Simulation summary

| Crystal | Space group | Theory | Result |
|---|---|---|---|
| Mn4CoAl5 | P4/mmm | DFT-PBEsol | 300 K current-weighted mean free path of conduction electrons 9.9 nm; magnitude of the current spin polarization 0.0 % |
| Heusler Co2HfSn | - | DFT-PBEsol | 300 K current-weighted mean free path of conduction electrons 10 nm; net majority-spin polarisation of the electric current 100 % |
| Co3Pt5 | P4/mmm | DFT-PBEsol | 300 K current-weighted mean free path of conduction electrons 30 nm; net majority-spin polarisation of the electric current 77 % |
| FeRu4Al3 | P4/mmm | DFT-PBEsol | 300 K current-weighted mean free path of conduction electrons 10 nm; magnitude of the current spin polarization 0.0 % |